Computed values

Q: What does PET-MAD-S 1.6 (machine-learned potential) give for CdScCsCl6 (P312)?
A: The minimum optical phonon frequency ω_min at the Γ point (imaginary modes negative) is 48.45 cm-1.

Q: What does PBEsol give for Ta2BaO6 (P-31m)?
A: The minimum optical phonon frequency ω_min at the Γ point (imaginary modes negative) is 32.29 cm-1, the average electronic part of the relative permittivity is 4.048, the isotropic average of the lattice thermal conductivity tensor at room temperature is 3.340 W/mK, the κ_lat ⊥ c at room temperature is 4.072 W/mK, the lattice contribution to the c-axis thermal conductivity at room temperature is 1.877 W/mK and the mean phonon thermal conductivity κ_ph at room temperature, excluding phonon-isotope scattering is 3.344 W/mK.

Task: estimate the PBEsol result for Zn3Be2S4Te (R3m).
Answer: minimum optical phonon frequency ω_min at the Γ point (imaginary modes negative) 48.27 cm-1, average electronic part of the relative permittivity 6.290, isotropic average of the lattice thermal conductivity tensor at room temperature 20.83 W/mK, κ_lat ⊥ c at room temperature 23.43 W/mK, mean phonon thermal conductivity κ_ph at room temperature, excluding phonon-isotope scattering 22.69 W/mK and direction-averaged n(0) 2.508

Q: What does r²SCAN+D3(BJ) give for 2H-NbS2 (-1.2% biaxial strain in the (0001) plane)?
A: The minimum optical phonon frequency ω_min at the Γ point (imaginary modes negative) is 34.17 cm-1.

Q: What does SevenNet-0+D3(BJ) (machine-learned potential) give for GaBrI2 (P-1)?
A: The minimum optical phonon frequency ω_min at the Γ point (imaginary modes negative) is 28.77 cm-1.

Task: estimate the PBEsol result for ordered Sr0.2Ca0.8O (C2/m) (+0.8% biaxial strain in the (001) plane).
Answer: minimum optical phonon frequency ω_min at the Γ point (imaginary modes negative) 128.2 cm-1, average electronic part of the relative permittivity 3.861 and direction-averaged n(0) 1.965

Q: What does r2SCAN give for Zn5S2SeTe2 (Cm) (-2% biaxial strain in the (001) plane)?
A: The minimum optical phonon frequency ω_min at the Γ point (imaginary modes negative) is 49.89 cm-1.

Q: What does rVV10 give for 4Hb-TaS2 (+0.5% biaxial strain in the (0001) plane)?
A: The minimum optical phonon frequency ω_min at the Γ point (imaginary modes negative) is 18.81 cm-1.

Task: estimate the PBEsol result for Cu2MgSiSe4 (I-42m).
Answer: minimum optical phonon frequency ω_min at the Γ point (imaginary modes negative) 53.52 cm-1

Task: estimate the PBEsol result for WNbSi2C4 (P3m1).
Answer: minimum optical phonon frequency ω_min at the Γ point (imaginary modes negative) 80.10 cm-1

Q: What does PET-MAD-S 1.6+D3(BJ) (machine-learned potential) give for GaClBr2 (P1) (on the lattice of InClBr2)?
A: The minimum optical phonon frequency ω_min at the Γ point (imaginary modes negative) is 58.66 cm-1.

Task: estimate the PBEsol result for ZnGeIn4O8 (R3m).
Answer: minimum optical phonon frequency ω_min at the Γ point (imaginary modes negative) 53.88 cm-1

Q: What does HSE06+D3 give for GaAlSe2 (P-6m2)?
A: The minimum optical phonon frequency ω_min at the Γ point (imaginary modes negative) is 11.69 cm-1.

Task: estimate the r2SCAN result for SnCuNi2 (I4/mmm) (+2% biaxial strain in the (001) plane, other dimensions held).
Answer: minimum optical phonon frequency ω_min at the Γ point (imaginary modes negative) 135.9 cm-1

Task: estimate the PBEsol result for Pr2Ti2O5S2 (I4/mmm).
Answer: minimum optical phonon frequency ω_min at the Γ point (imaginary modes negative) 59.70 cm-1

Task: estimate the PBEsol result for SnPb7Se8 (Fm-3m).
Answer: minimum optical phonon frequency ω_min at the Γ point (imaginary modes negative) 33.40 cm-1